Simulation summary

| Compound | Space group | System | Theory | V/N [A^3/atom] |
|---|---|---|---|---|
| CaZr2TeO8 | Cmmm | -1.5% biaxial strain in the (001) plane | r2SCAN+rVV10 | 12 |